Calculated properties

formula, symmetry, system, method, remark, result
hexagonal SrAl2As2, P6_3/mmc, -, r2SCAN+D3(BJ)-ATM, -, formation energy from the elements -0.82 eV per atom
monoclinic Zr4Ta2C5, C2/m, "(010) face, 9.7-Å-thick slab", DFT-HSE06, -, theoretical band gap Eg 0.00 eV
hexagonal Nb3MnS6, P6_322, "Cu substituting for Mn (Cu_Mn), on 1 of 4 sublattice sites", PET-OMat-S (machine-learned potential), -, ΔE_sub 0.91 eV
triclinic MnCr2S4, P-1, "neutral native Mn interstitial (Mn_i), 28-atom supercell, elemental reference states", DFT-HSE06, doubtful: it includes the strain energy of another functional's geometry, formation energy E_f 1.51 eV
tetragonal In4PAsSb2, I-42m, "Mg substituting for In (Mg_In), on 1 of 16 sublattice sites", DFT-HSE06, -, theoretical widest gap in the density of states around EF 0.279 eV; theoretical ε(lowest unoccupied) − ε(highest occupied) 0.000 eV
LaYPt2, Amm2, "Ca substituting for La, 1 in 6", PET-OMAD-S (machine-learned potential), -, ΔE_sub 0.58 eV
B3P2As, Pmm2, "Si substituting for B (site 2 of 4), 1 in 12", DFT-r2SCAN, -, "lattice constant a 3.309 angstrom; lattice parameter b 9.984 angstrom; cell parameter along the c axis 4.641 angstrom; ⟨dNN⟩ (dopant site, 4-fold coordination) 2.210 angstrom; change in cell volume per atom 3.930 %"
cubic CsB3H3, Fm-3m, -, MGGAC, -, theoretical widest gap in the density of states around EF 4.870 eV; theoretical ε(lowest unoccupied) − ε(highest occupied) 4.870 eV
cubic perovskite RbCaH3, -, -, DFT-r2SCAN, -, Poisson's ratio (Voigt–Reuss–Hill average) 0.185; polycrystalline longitudinal sound velocity 4.805 km s⁻¹; shear sound speed (polycrystalline) 2.988 km s⁻¹; Debye temperature from elastic constants 371.1 K
trigonal Rb2HfF6, P-3m1, "Ca substituting for Rb (Ca_Rb), on 1 of 6 sublattice sites", r2SCAN0, "doubtful: the moment doesn't fit the electron count, so bands are partly filled on this k-mesh", theoretical widest gap in the density of states around EF 8.588 eV; theoretical ε(lowest unoccupied) − ε(highest occupied) 0.000 eV; net μ_spin per cell 0.750 μB; largest atomic spin magnetic moment 0.162 μB
tetragonal PdCuGa, I4mm, "(100) face, 7.7-Å-thick slab", BEEF-vdW, -, D(E) averaged from about 0.2 eV below to about 0.2 eV above EF 0.497 states/eV per atom
tetragonal VRh4Pt4, I4/mmm, "(110) face, 17.3-Å-thick slab", DFT-r2SCAN, -, D(E) averaged from about 0.2 eV below to about 0.2 eV above EF 0.870 states/eV per atom
tetragonal Ti4MoCo3, P4/mmm, "(110) face, 8.5-Å-thick slab", vdW-DF-C09, -, work function φ 3.92 eV
hexagonal Au2SnBi, P-6m2, -, DFT-PBEsol, -, elastic stiffness constant C33 158.8 GPa; elastic stiffness constant C44 24.63 GPa; Poisson's ratio (Voigt–Reuss–Hill average) 0.391; polycrystalline longitudinal sound velocity 3.070 km s⁻¹; shear sound speed (polycrystalline) 1.300 km s⁻¹; Debye temperature from elastic constants 151.9 K
orthorhombic CuGeNO, Pmc2_1, "(010) face, 20.2-Å-thick slab", DFT-HSE06, -, electron affinity χ 4.09 eV
monoclinic Ge7Si, Pm, "neutral vacant Ge site (Va_Ge) (site 12 of 14), 64 atoms/cell", DFT-r2SCAN, -, average outward relaxation of the first-neighbor shell around the defect -0.576 angstrom; max. displacement of host atoms 2.061 angstrom
trigonal Sr2Au6Ge3, P31m, "Zn substituting for Au (Zn_Au) (3-fold site), on 1 of 18 sublattice sites", HSE12s, -, D(E) averaged from about 0.4 eV below to about 0.4 eV above EF 0.350 states/eV per atom
tetragonal PuCu2Si2, I4/mmm, "Ni substituting for Cu (Ni_Cu), on 1 of 10 sublattice sites", DFT-r2SCAN, not the ground state, D(E) averaged from about 0.4 eV below to about 0.4 eV above EF 0.648 states/eV per atom; spin polarization near the Fermi level 54.99 %; net μ_spin per cell 25.03 μB; largest atomic spin magnetic moment 4.795 μB
cubic Pd6Cu2B, Fm-3m, "Ni substituting for Pd (Ni_Pd), on 1 of 24 sublattice sites", DFT-HSE06, doubtful, D(E) averaged from about 0.4 eV below to about 0.4 eV above EF 0.312 states/eV per atom
benitoite-type BaSi4O9, -, "Se substituting for Si (Se_Si) (6-fold site), on 1 of 8 sublattice sites", r2SCAN-L, doubtful: it includes the strain energy of another functional's geometry, ΔE_sub 8.02 eV
orthorhombic CrNi5, Amm2, -, MEAM (force field), -, bulk modulus B0 184 GPa
MnFe2Si, Fm-3m, "Sn substituting for Mn, 1 in 8", PBEsol+DMFT, -, maximum long-time d-shell magnetic moment in the paramagnetic phase 2.821 μB; maximum equal-time d-shell moment 3.128 μB
monoclinic GaSi3C3N, Pm, -, B3PW91, -, theoretical widest gap in the density of states around EF 4.050 eV; theoretical ε(lowest unoccupied) − ε(highest occupied) 4.050 eV
hexagonal SnAt2, P6_3mc, "2D slab, layer count 3", DFT-HSE06, -, theoretical Eg^dir 1.817 eV; directionally averaged hole effective mass (harmonic mean) 2.189 m₀